First-principles data

gas-phase reaction SnCl4 + H2S → SnCl3(SH) + HCl by ωB97M-V//PBE0-D3(BJ) (remark: not checked against measurements; the barrier from the reactants' complex may be much higher) -> one-step enthalpic barrier at 298 K, measured from the isolated reactants 77.8 kJ/mol, apparent Gibbs free energy barrier of the single step at 298 K and 1 bar, relative to infinitely separated reactants 119 kJ/mol, apparent Gibbs free energy barrier of the single step at 500 K and 1 bar, relative to infinitely separated reactants 147 kJ/mol, apparent Gibbs free energy barrier of the single step at 700 K and 1 bar, relative to infinitely separated reactants 174 kJ/mol
polar orthorhombic HfO$_{2}$ (space group 29) with cation-site Tb at 12.5% and compensating O vacancies on 3.12% of the O sublattice, zero external stress, one Hf$_{28}$Tb$_{4}$O$_{62}$ SQS supercell, one domain, index 1 for the long axis and 3 for the polar axis, pointing along P relative to fluorite by r2SCAN+rVV10 (remark: not checked against measurements) -> piezoelectric constant e$_{33}$ -0.78 C m⁻², piezoelectric constant e$_{31}$ -0.16 C m⁻², piezoelectric constant e$_{32}$ -1.09 C m⁻², piezoelectric constant e$_{15}$ 0.24 C m⁻², piezoelectric constant e$_{24}$ 0.66 C m⁻²
zincblende BN, Na replacing B ($\mathrm{Na_{B}}$) by r²SCAN -> net atomic charge of Na from Bader analysis, defect charge state -2 0.79 e
hcp Ru(0001) / 4 atomic planes of bcc Ta(110) / fcc Rh(111) junction, stack listed bottom to top, 11:9:11 surface unit cells, maximum strain 0.3%, twist between close-packed rows of successive crystals 5° then 5° by LAK + Landauer transport (remark: the same calculation in r2SCAN missed its lab check on sharp joins of pure metals; an idealized interface) -> RA product 1.72 fΩ m², average reflection probability R for electrons incident from the lower Ru side 73.8 %, electron reflection coefficient R (mean), top Rh side incidence 79.9 %, Landauer–Büttiker conductance per unit area 0.4461 ×10¹⁵ S/m²
the gas-phase dissociation InCl(NMe2) → In(NMe2) + Cl by CCSD(T)//ωB97X-D3(BJ) (remark: not checked against measurements) -> bond dissociation energy at 0 K 2.32 eV
RuO(PhEt) adsorbed on Ru(10-11), PhEt: ethylbenzene by rev-vdW-DF2 -> shortest Ru(adsorbate)–Ru(surface) bond length 2.53 Å, nearest surface Ru distance from adsorbate C 2.16 Å, nearest surface Ru distance from adsorbate O 2.04 Å, maximum C-C bond length within the adsorbate 1.53 Å, Ru-C bond length of the adsorbed species 2.44 Å, Ru-O bond length of the adsorbed species 1.99 Å
BH$_{2}$OC(CH$_{3}$)(CHC(CH$_{3}$)(O)) on Mo(110) by optB88-vdW//rev-vdW-DF2 (remark: the same calculation in rev-vdW-DF2 missed its lab check) -> E$_{ad}$ (negative = bound) -3.21 eV, reaction energy of formation from gaseous BH$_{3}$, H$_{2}$O, CH$_{4}$ and H$_{2}$ 0.26 eV
4H-SiC, Sb replacing C ($\mathrm{Sb_{C}}$), 4H structure at 300 K, h site of the C sublattice, defect charge +1, 1 × 10^20 defects per cm³, scattering by free carriers omitted, single-mode RTA by HSE06 (partly with r2SCAN force constants) + T-matrix and Boltzmann transport (remark: the same calculation in r2SCAN missed its lab check on dopants that give free carriers; the defect's scattering is probably a little low; from a small supercell, whose images affect the defect strongly) -> phonon frequency at 50% cumulative lattice thermal conductivity 2.6 THz, MFP below which phonons contribute 50% of the lattice thermal conductivity 860 nm